| compound | method | remark | result |
|---|---|---|---|
| AlF<sub>3</sub> + TiCl<sub>4</sub> → AlClF<sub>2</sub> + TiCl<sub>3</sub>F (gas-phase ligand exchange) | r²SCAN-D4//ωB97X-D3(BJ) | not checked against measurements | enthalpy change of the reaction at 298 K -3.1 kJ/mol |
| gas-phase reaction SiH3(NEt2) + NH3 → SiH2(NH2)(NEt2) + H2 | ωB97M(2)//PBE0-D3(BJ) | - | reaction enthalpy ΔH<sub>r</sub> at T = 298 K -54.9 kJ/mol |
| gas-phase protolysis TiCpCl3 + HCOOH → Ti(HCOO)CpCl2 + HCl | ωB97M-V//ωB97X-D3(BJ) | this method missed its lab check on transition metals' reaction enthalpies | enthalpy change of the reaction at 298 K 16.5 kJ/mol; molar Gibbs energy change on reaction at 100 °C and a pressure of 1 bar 29.3 kJ/mol; molar Gibbs energy change on reaction at 200 °C and a pressure of 1 bar 33.0 kJ/mol; molar Gibbs energy change on reaction at 300 °C and a pressure of 1 bar 36.5 kJ/mol; molar Gibbs energy change on reaction at 400 °C and a pressure of 1 bar 40.1 kJ/mol |
| the gas-phase reaction AlH3 + H2O → AlH2(OH) + H2 | PBE0-D3(BJ) | not checked against measurements | reaction enthalpy ΔH<sub>r</sub> at T = 298 K -121.1 kJ/mol; reaction entropy at 298 K and 1 bar -13 J/(mol K) |